Q: What does r2SCAN+rVV10 give for CdInSbSe in R3m (at 600 K)?
A: The phonon thermal conductivity (κ_ph) is 2.5 W/mK, the phonon thermal conductivity of the isotopically pure crystal is 2.5 W/mK, the polycrystalline lattice thermal conductivity (100 nm grain size) is 1.6 W/mK, the lattice thermal diffusivity α_L is 1.9 mm²/s, the ρc_v is 1.30 MJ/(m³ K) and the heat-capacity-weighted mean anharmonic linewidth relative to frequency (%) is 5.6.

Q: What does r2SCAN+rVV10 give for Sr4SnS5 in I4 (at 300 K)?
A: The phonon thermal conductivity (κ_ph) is 2.3 W/mK, the phonon thermal conductivity of the isotopically pure crystal is 2.3 W/mK, the polycrystalline lattice thermal conductivity (100 nm grain size) is 1.6 W/mK, the lattice thermal diffusivity α_L is 1.6 mm²/s, the ρc_v is 1.46 MJ/(m³ K) and the heat-capacity-weighted mean anharmonic linewidth relative to frequency (%) is 4.0.

Task: estimate the r2SCAN result for La3SbN2 in Pmmn (at 600 K).
Answer: phonon thermal conductivity (κ_ph) 1.7 W/mK, phonon thermal conductivity of the isotopically pure crystal 1.7 W/mK, polycrystalline lattice thermal conductivity (100 nm grain size) 1.5 W/mK, lattice thermal diffusivity α_L 1.0 mm²/s, ρc_v 1.64 MJ/(m³ K) and heat-capacity-weighted mean anharmonic linewidth relative to frequency (%) 4.5

Q: What does r2SCAN+rVV10 give for Ba2ZnAs2 in Ibam (at 300 K)?
A: The phonon thermal conductivity (κ_ph) is 1.6 W/mK, the phonon thermal conductivity of the isotopically pure crystal is 1.6 W/mK, the polycrystalline lattice thermal conductivity (100 nm grain size) is 1.2 W/mK, the lattice thermal diffusivity α_L is 1.2 mm²/s, the ρc_v is 1.33 MJ/(m³ K) and the heat-capacity-weighted mean anharmonic linewidth relative to frequency (%) is 2.4.

Q: What does r2SCAN give for BiScS3 in R3c (at 300 K)?
A: The lattice thermal conductivity κ_L in the a direction is 2.1 W/mK, the κ_ph ∥ b is 2.1 W/mK and the lattice part of the thermal conductivity along c is 2.6 W/mK.

Task: estimate the r2SCAN+rVV10 result for AsP in R-3m (at 300 K) (remark: metallic, and in good metals electrons carry most of the heat; the lattice part leaves out scattering by electrons, so may be too high).
Answer: lattice thermal conductivity κ_L in the a direction 30 W/mK, κ_ph ∥ b 30 W/mK and lattice part of the thermal conductivity along c 1.4 W/mK

Task: estimate the r2SCAN result for Ca3Mg2Cu2P4 in P-3m1 (at 600 K).
Answer: lattice thermal conductivity κ_L in the a direction 3.1 W/mK, κ_ph ∥ b 3.1 W/mK and lattice part of the thermal conductivity along c 1.9 W/mK

Q: What does r2SCAN+rVV10 give for Cu3TaTe3S in R3m (at 600 K)?
A: The lattice thermal conductivity κ_L in the a direction is 2.5 W/mK, the κ_ph ∥ b is 2.5 W/mK and the lattice part of the thermal conductivity along c is 2.3 W/mK.

Task: estimate the r2SCAN+rVV10 result for LaYS3 (lanthanum yttrium sulfide) in Pnma (at 600 K).
Answer: lattice thermal conductivity κ_L in the a direction 0.82 W/mK, κ_ph ∥ b 0.74 W/mK and lattice part of the thermal conductivity along c 0.70 W/mK

Q: What does r2SCAN+rVV10 give for MgCd3Te4 in Amm2 (at 300 K)?
A: The lattice thermal conductivity κ_L in the a direction is 4.2 W/mK, the κ_ph ∥ b is 3.8 W/mK and the lattice part of the thermal conductivity along c is 3.9 W/mK.

Q: What does r2SCAN+rVV10 give for CsPrS2 in R-3m (at 300 K)?
A: The phonon thermal conductivity (κ_ph) is 3.4 W/mK, the phonon thermal conductivity of the isotopically pure crystal is 3.4 W/mK, the polycrystalline lattice thermal conductivity (100 nm grain size) is 2.4 W/mK, the lattice thermal diffusivity α_L is 2.7 mm²/s, the ρc_v is 1.25 MJ/(m³ K) and the heat-capacity-weighted mean anharmonic linewidth relative to frequency (%) is 1.7.

Task: estimate the r2SCAN result for zircon-type gadolinium vanadate (at 600 K).
Answer: phonon thermal conductivity (κ_ph) 4.1 W/mK, phonon thermal conductivity of the isotopically pure crystal 4.1 W/mK, polycrystalline lattice thermal conductivity (100 nm grain size) 3.3 W/mK, lattice thermal diffusivity α_L 1.5 mm²/s, ρc_v 2.74 MJ/(m³ K) and heat-capacity-weighted mean anharmonic linewidth relative to frequency (%) 4.2